We ran HSE06 on InAlGaN3 (space group Pmn2_1) and found that its excess enthalpy over a mechanical mixture of Pmn21 InGa2N3 and Pmn21 InAl2N3 is -8.112 meV/atom.